DFT results

MoPd (Pmma) / DFT-r2SCAN / average volume per atom 15.0 A^3/atom
caesium zirconate (Cmcm) / the study of doping limits (r2SCAN, against HSE06's band edges) / depth of the n-type pinning level below the bottom of the conduction band 0.801 eV